Calculated properties

At the HSE06 at r²SCAN's lattice level, S on C's site next to a vacancy of Si in 4H-SiC (P63mc) (4H polytype, charge -2, Cs symmetry, atom: the defect's S, with 3 Si as neighbours) shows an Einstein wavenumber ν̃_E in the stiffest direction with the remaining atoms held fixed of 404 cm-1.